Simulation summary

NaCa2C6S2 (No. 11)
functional: r2SCAN
phonon-limited resistivity at 300 K along the best direction in r2SCAN, with any correction for spin-orbit coupling: 5.76 μΩ cm

MgTeO4 (No. 65)
functional: HSE06
net magnetic moment: 0.00 μB per atom

beryllium oxide (BeO) (No. 136)
functional: Boltzmann equation in r²SCAN
share of the lattice thermal conductivity that is tunnelling between modes at 300 K by the Boltzmann equation in r2SCAN: 0.21 %
ratio of the best direction's lattice thermal conductivity to the worst's at 300 K by the Boltzmann equation in r2SCAN: 1.88
lattice thermal conductivity in its worst direction at 300 K by the Boltzmann equation in r2SCAN: 159.73 W/(m K)
mean width of the phonons, as a share of their frequency, at 300 K by the Boltzmann equation in r2SCAN: 0.28 %
mean lattice thermal conductivity in r2SCAN at 300 K: 206.0 W/(m K)
expt.: BeO (alpha, P63mc): thermal conductivity 2.72 W/(cm K) (300 K)

AgAl5 (P63/mmc)
functional: r2SCAN
bulk modulus: 97 GPa

Be2TeSe (No. 33)
functional: HSE06
calculated least direct gap: 3.44 eV
density: 4.76 g/cm³
energy above competing phases: 30 meV/atom

IrTe2 (Pnma)
functional: r2SCAN
ratio of the second-greatest to the greatest of the three principal plasma energies: 0.65
share of sunlight that a flat surface absorbs: 51 %
plasmonic quality −ε1/ε2 at 1550 nm: 0.00
reflectance at 1550 nm: 45 %
contrast of the reflectance between polarisations at 1550 nm: 22 points

tetragonal calcium disilicide
functional: r2SCAN
bulk modulus: 66 GPa

BaBe3O4 (No. 182)
functional: r2SCAN
net magnetic moment: 0.00 μB per atom

nitrogen trifluoride (NF3) (No. 62), (031) facet
functional: r²SCAN+rVV10
surface energy: 0.10 J/m²

YReB2 (Pnma), temperature: 300
functional: Boltzmann equation in PET-MAD, on a structure that the potential relaxed and DFT didn't
remark: without scattering by electrons; metallic, and in good metals electrons carry most of the heat; the lattice part leaves out scattering by electrons, so may be too high
mean lattice thermal conductivity at 300 K by the Boltzmann equation in a learned potential: 21.08 W/(m K)
lattice thermal conductivity in its best direction at 300 K by the Boltzmann equation in a learned potential: 22.14 W/(m K)
lattice thermal conductivity in its worst direction at 300 K by the Boltzmann equation in a learned potential: 19.36 W/(m K)
ratio of the best direction's lattice thermal conductivity to the worst's at 300 K by the Boltzmann equation in a learned potential: 1.14
mean lattice thermal conductivity with one isotope of each element at 300 K by the Boltzmann equation in a learned potential: 21.33 W/(m K)
lattice thermal conductivity along a at 300 K by the Boltzmann equation in a learned potential: 19.36 W/(m K)

YHfZrPt2AuSb4 (I212121)
functional: r2SCAN
bulk modulus: 116 GPa

Zr3RhIr2In3 (P-62m)
functional: r2SCAN
bulk modulus: 157 GPa

δ′-dititanium nitride
functional: r2SCAN
width of the hyperbolic range of photon energy: 0.00 eV
chroma C*: 1
lightness L*: 78
redness a*: 0.00
yellowness b*: 1
least plasma energy over polarisations: 2.72 eV

Cu2HgSiSe3S (No. 8)
functional: r2SCAN
volume: 21.6 Å³ per atom

Y2Pt2O7 (Fd-3m)
functional: HSE06
calculated least direct gap: 3.65 eV
density: 8.66 g/cm³
energy above competing phases: -136 meV/atom

Sb2Te3 (Pnma), (102) surface
functional: r²SCAN+rVV10
surface energy: 0.23 J/m²

ScSbO4 (No. 18)
functional: r2SCAN
shear modulus: 84 GPa
Young's modulus: 220 GPa

Mg3HgTe4 (No. 121), (001) facet
functional: r²SCAN+rVV10
surface energy: 0.56 J/m²

ScGa2RhO6 (No. 8)
functional: G0W0 with spin-orbit coupling
calculated band gap: 3.29 eV

β-GaSe (P63/mmc)
functional: r²SCAN with independent particles and HSE06's gap, at long wavelengths
long-wave birefringence by independent particles: 0.021
long-wave refractive index by independent particles: 2.70
expt.: GaSe (phase not stated): size of the birefringence 0.35 (single crystal, approximate), refractive index 2.94 (at 589 nm)

ZnInGaGeAs4 (No. 82), (110) facet
functional: r2SCAN
remark: may be polar
surface energy: 0.71 J/m²

cesium telluride (Cs2Te) (No. 62)
functional: HSE06
calculated least direct gap: 2.65 eV
expt.: band gap 3.3 eV

SnO (P212121)
functional: HSE06
calculated band gap: 1.25 eV
expt.: SnO (P4/nmm): band gap 0.7 eV

spinel manganese ferrite (No. 227)
functional: r²SCAN+U
shear modulus: 65 GPa
Young's modulus: 173 GPa